Within LDA, L12 TiPt3 (space group Pm-3m) is found to have an average DOS within approximately ±0.2 eV of the Fermi level of 0.457 states/eV per atom and a ⟨vF⟩ of 2.482 10⁵ m/s.

The (110) face of Ba3Au (space group Cmcm, #63) (t_film = 12.6 Å) was studied in PBEsol, where its average DOS within approximately ±0.2 eV of the Fermi level equals 1.292 states/eV per atom.

MgLaZn2In (space group I-4m2, #119) was studied in MS0, where its average DOS within approximately ±0.2 eV of the Fermi level equals 0.542 states/eV per atom.

The (110) face of Nb5Mo3 (space group P4/mmm, #123) (t_film = 9.1 Å) was studied in r²SCAN, where its average DOS within approximately ±0.2 eV of the Fermi level equals 0.875 states/eV per atom.